Task: estimate the HSE06 on r²SCAN geometries result for an O atom (bonded to 1 In and 2 Ga at 1.83 to 2.07 Å) in amorphous InGaZnO₄ generated with a cooling rate of 270 K/ps (undefected host, quenched structure no. 5) (remark: such values missed their lab check; a learned potential made the glass).
Answer: ¹⁷O quadrupole coupling constant (C_Q) 4.73 MHz

Task: estimate the HSE06 ΔSCF result for a P atom (bonded to 1 Si at 2.30 Å and 3 Ga at 2.36 to 2.41 Å; 1.3 Å into the GaP from the interface) in a stack of pseudomorphic GaP on Si(001) (remark: atoms' shifts narrowly missed their lab check; one small model of the interface).
Answer: P 2p core-level shift with respect to the mean binding energy in the GaP interior 0.14 eV

Q: What does HSE06-D3(BJ)//r²SCAN+rVV10 with a ωB97M-V cluster correction give for the reaction Si4H10(g) → Si2H5* + Si2H5* (dissociative adsorption) at the two atoms of one dimer (bare Si and bare Si) on otherwise chlorine-covered silicon (001)-(2×1) surface (2.36 nm² supercell) (remark: not checked against measurements)?
A: The reactant adsorption energy (negative if bound) is -1.05 eV and the E(product) − E(separated reactants) is -2.86 eV.

Task: estimate the HISS result for a-InGaZnO (In:Ga:Zn = 10:1:1) with one O atom replaced by N (O site, d(O–In) = 2.09, 2.15, 2.26, 2.42 Å in the pristine structure) (remark: a learned potential made the glass; not checked against measurements, and a related check on crystals missed; one site in one model; includes a lasting rearrangement of the glass).
Answer: (+/−) level's depth below the conduction band minimum 0.70 eV and (+/−) level relative to the valence band maximum 2.29 eV

Task: estimate the HSE result for the F_O defect in a-In-Zn-O (In/Zn = 1/1) (O site with Zn–O = 1.93 Å and In–O = 2.11, 2.13, 2.62 Å before defect formation, EF = E_CBM, chemical potentials from ½F₂ and ½O₂) (remark: a learned potential made the glass; not checked against measurements; one site in one model).
Answer: E_f (q = +1) -1.15 eV and E_f (q = -1) 1.76 eV

Q: What does ωB97M-V//ωB97X-D3(BJ) give for the gas-phase dissociative electron attachment e⁻ + Sn(tBu)(NMe2)2 → Sn(NMe2)2⁻ + tBu (remark: not checked against measurements)?
A: The thermodynamic threshold energy at 0 K is 0.12 eV.

Q: What does scalar-relativistic MP2 give for an isolated neutral He–F atom pair (lowest electronic state found, classical scattering, repulsive part of the potential, vs. center-of-mass energy) (remark: not checked against measurements)?
A: The MTCS at 100 eV is 0.593 Å², the MTCS at 300 eV is 0.272 Å², the MTCS at 1000 eV is 0.0911 Å² and the MTCS at 3000 eV is 0.0245 Å².

Q: What does r²SCAN on r²SCAN+rVV10 geometries give for a C atom (in C14H17Ru; bonded to H, 2 C and Ru; one of 7 alike) of the adsorbed product of the step Ru(EtCp)2 → C14H17Ru* + H* (Ru(EtCp)2 dissociates at a C-H bond of an ethyl's CH3) on clean Ir(111) (adsorbate coverage of 0.98 per nm²) (remark: the product may have lower forms)?
A: The ground-state partial charge on C from Bader analysis is -0.16 e and the range (max − min) of C 1s shifts over like atoms in the initial-state approximation is 0.17 eV.

Task: estimate the rev-vdW-DF2 result for the elementary step RhH(CO)* + * → RhH* + CO* on Rh(111).
Answer: dTS(Rh-O), breaking bond 3.16 Å, magnitude of the imaginary frequency at the transition state in the rigid-slab approximation 56 cm⁻¹, net Bader charge of the adsorbate at the transition state -0.37 e and ZPE difference between transition state and initial state -0.05 eV

Q: What does r²SCAN+rVV10 give for the reaction BH3(g) → BH2* + H* (dissociative adsorption; BH2 goes to the C atom and H to the Si atom) at an atom of a step's edge and the lower terrace's nearest (bare C and bare Si) on otherwise H-terminated 4H-SiC(0001) with bilayer steps (2.62 nm² supercell) (remark: this method missed its lab check on barriers; no saddle was found)?
A: The barrier height with respect to the start of the path is 0.00 eV.

Task: estimate the r²SCAN result for [100](001) slip in tungsten disilicide (WSi₂) in #139 (interplanar spacing 1.32 Å at the slip plane).
Answer: slip vector magnitude 3.211 Å

Q: What does scalar-relativistic Hartree-Fock give for an isolated pair of neutral Tc and Pb atoms (lowest electronic state found, relative to the separate atoms) (remark: not checked against measurements)?
A: The pair interaction energy at an interatomic distance of 0.9 Å is 472.0 eV and the pair interaction energy at an interatomic distance of 1 Å is 300.5 eV.

Q: What does DD-r²SCAN give for an interstitial copper atom in α-alumina in #167 (lowest-energy configuration for each charge state) (remark: not checked against measurements)?
A: The lowest principal elastic dipole moment at charge +1 and EF = Ev (positive sign: defect expands the lattice) is 11.4 eV, the middle principal elastic dipole moment at charge +1, Fermi level at VBM (sign convention: positive expands the crystal) is 11.4 eV and the highest elastic dipole principal value for the defect with charge +1, Fermi level at the top of the valence band (expansion positive) is 29.4 eV.

Q: What does RPBE//r²SCAN+rVV10 give for the removal of one surface atom as Ru(g) on initially bare Ru(0001), after adsorbing 5.3 Br per nm² (0.76 nm² cell) (remark: not checked against measurements; an upper bound)?
A: The removal energy at the easiest site found, with any ligands taken from the surface is 7.17 eV.

Task: estimate the r²SCAN-D4//ωB97X-D3(BJ) result for the gas-phase dissociative electron attachment e⁻ + Zn(OSiMe3) → Zn + OSiMe3⁻ (remark: not checked against measurements).
Answer: thermodynamic threshold energy at 0 K -0.71 eV

Task: estimate the ωB97X-D3(BJ) result for gaseous YH(OEt)2⁻ (doublet, anion of: diethoxohydridoyttrium).
Answer: center–ligand internuclear distance R(Y–H) 2.069 Å, center–ligand internuclear distance R(Y–O) 2.052 Å, H–Y–O angle 108 deg and O–Y–O valence angle 111 deg